| compound | case | theory | remark | result |
|---|---|---|---|---|
| gaseous ScMe2 | name: dimethylscandium | ωB97M-V//ωB97X-D3(BJ) | not checked against measurements | IP_vert 6.12 eV; ionization energy (adiabatic) 6.00 eV; vertical electron affinity (VEA) 0.68 eV; EA_adiab 0.73 eV; anion vertical detachment energy 0.73 eV |
| gaseous SeS2 | name: selenium disulfide | CCSD(T)//ωB97X-D3(BJ) | - | IP_vert 9.53 eV; EA_adiab 2.60 eV |
| gaseous GeMe2Br2 | name: dibromodimethylgermane | CCSD(T)//ωB97X-D3(BJ) | not checked against measurements | IP_vert 10.22 eV; ionization energy (adiabatic) 9.65 eV; EA_adiab 0.88 eV; anion vertical detachment energy 2.62 eV |
| gaseous GaMe2(StBu) | name: (tert-butanethiolato)dimethylgallium | r2SCAN-D4//ωB97X-D3(BJ) | not checked against measurements | IP_vert 8.48 eV; ionization energy (adiabatic) 7.92 eV; EA_adiab 0.29 eV; anion vertical detachment energy 1.30 eV |
| gaseous SnH2(OH2) | name: aquadihydridotin | CCSD(T)//ωB97X-D3(BJ) | not checked against measurements | IP_vert 8.31 eV; AIE (cation is a loosely bound fragment complex) 7.12 eV; vertical electron affinity (VEA) 0.22 eV; AEA (anion consists of loosely bound fragments) 1.13 eV; anion VDE (anion is a weakly bound complex of fragments) 1.57 eV |
| gaseous OAc | name: the neutral radical of the acetato ligand | r2SCAN-D4//ωB97X-D3(BJ) | not checked against measurements | IP_vert 11.15 eV; adiabatic ionization potential with rearrangement of the cation 8.02 eV; vertical electron affinity (VEA) 2.19 eV; anion vertical detachment energy 3.32 eV |
| gaseous H2S2 | name: disulfane | ωB97M-V//ωB97X-D3(BJ) | - | IP_vert 10.01 eV; ionization energy (adiabatic) 8.97 eV; EA_adiab 0.65 eV |
| gaseous CH2=CHCN | name: acrylonitrile | PBE0-D3(BJ)//ωB97X-D3(BJ) | - | IP_vert 10.78 eV; ionization energy (adiabatic) 10.53 eV |
| gaseous SnH2(OMe)2 | name: dihydridodimethoxotin | r2SCAN-D4//ωB97X-D3(BJ) | not checked against measurements | IP_vert 9.27 eV; ionization energy (adiabatic) 8.93 eV; EA_adiab 0.59 eV; anion vertical detachment energy 2.09 eV |
| gaseous Ta(NtBu)(OH)3 | name: (tert-butylimido)trihydroxotantalum | PBE0-D3(BJ)//ωB97X-D3(BJ) | not checked against measurements | IP_vert 8.80 eV; ionization energy (adiabatic) 7.94 eV |
| gaseous NbO2Br | name: bromodioxoniobium | CCSD(T)//ωB97X-D3(BJ) | not checked against measurements | IP_vert 11.14 eV; ionization energy (adiabatic) 10.76 eV; vertical electron affinity (VEA) 2.24 eV; EA_adiab 2.48 eV; anion vertical detachment energy 2.55 eV |
| gaseous BCl2(NH2) | name: aminodichloroborane | ωB97M-V//ωB97X-D3(BJ) | - | IP_vert 10.98 eV |